First-principles data

When CuSO4 (Pnma) is calculated with r²SCANh (remark: in its own antiferromagnetic order), the net magnetization is 0.00 μB per atom. When h-HoMnO3 is calculated with HSEsol (remark: 4f moments left out), the net magnetization is 0.27 μB per atom. We ran vdW-DF3-opt2 on monoclinic V6O13 (C2/m) (remark: in its own antiferromagnetic order) and found that its net magnetization is 0.00 μB per atom. When tetragonal CeC2 is calculated with r²SCAN-L (remark: in its own antiferromagnetic order), the net magnetization is 0.00 μB per atom. We ran r²SCAN+U on green phase BaY2CuO5 (remark: in its own antiferromagnetic order) and found that its net magnetization is 0.00 μB per atom. We ran r²SCAN0 on Pd (Fm-3m) and found that its net magnetization is 0.47 μB per atom. When tetragonal Sr2CuO2Br2 (I4/mmm) is calculated with r²SCAN+D3 (remark: in its own antiferromagnetic order), the net magnetization is 0.00 μB per atom. When β-pyrochlore RbOs2O6 is calculated with optB86b-vdW, the net magnetization is 0.00 μB per atom. We ran GGA-PBE on sursassite (Mn2Al3Si3O11(OH)3) (remark: in its own antiferromagnetic order) and found that its net magnetization is 0.00 μB per atom. When C15 HfV2 (Fd-3m) is calculated with r²SCAN+D4 (remark: in its own antiferromagnetic order), the net magnetization is 0.00 μB per atom. We ran HSE on hexagonal IrSi3 (P63mc) and found that its net magnetization is 0.06 μB per atom. We ran vdW-DF-cx on trigonal Mn2ZnAs2 (P-3m1) (remark: in its own antiferromagnetic order) and found that its net magnetization is 0.00 μB per atom. We ran BLYP on monoclinic double perovskite Sr2YbNbO6 and found that its net magnetization is 0.10 μB per atom. When Ni2TiSn (Fm-3m) is calculated with AM05, the net magnetization is 0.00 μB per atom. When Fe7C3 (Pnma) is calculated with optB88-vdW, the net magnetization is 1.18 μB per atom. When 1T-VCl2 is calculated with vdW-DF2 (remark: in its own antiferromagnetic order), the net magnetization is 0.00 μB per atom.